When an O atom (neighbours Zn at 1.95 Å (which has 4 O), Zn at 1.98 Å (4 O), In at 2.13 Å (5 O), Zn at 2.21 Å (4 O); 2.35 Å from the defect) at an O vacancy (charge +2; the missing O was bonded to 2 In and 2 Zn; nearest metals In at 2.2 Å, Zn at 2.5 Å, Zn at 2.5 Å, Zn at 2.9 Å and Zn at 3.2 Å) in amorphous InGaZnO_x (In/Ga/Zn molar ratio 5/1/6) is calculated with r²SCAN with a full core hole (remark: such values missed their lab check; a learned potential made the glass; includes a lasting rearrangement of the glass), the defect-induced shift of the same atom's O K-edge onset is -0.43 eV and the ΔE_centroid (O K-edge XAS, relative to the same atom without the defect) is -0.59 eV.